Within r2SCAN+U, Sr2TaMoO6 [Fm-3m] is found to have a ΔHf of -3.08 eV/atom.